Calculated properties

| formula | theory | remark | reaction energy for separately adsorbed reactants and products [eV] |
|---|---|---|---|
| the reaction CH3C(CH3)O* → CH3C(CH2)O* + H* on Ru(0001) | RPBE//rev-vdW-DF2 | not checked against measurements | -0.49 |
| the reaction CH3C(C)OH* → CH3C(C)O* + H* on Ir(111) | optB88-vdW//rev-vdW-DF2 | not checked against measurements | 0.16 |
| SiCl2I* ⟶ SiCl2* + I* at the Ni-terminated (100) facet of δ-phase Ni2Si (lattice constants b < a < c) | RPBE//rev-vdW-DF2 | not checked against measurements; a bond is so stretched that an adsorbate may be little more than its pieces | -0.36 |
| dissociation step *CH2C → *CH2 + *C on the (111) facet of Rh | r2SCAN+rVV10//rev-vdW-DF2 | not checked against measurements; the slab's lower magnetic state isn't used | 0.33 |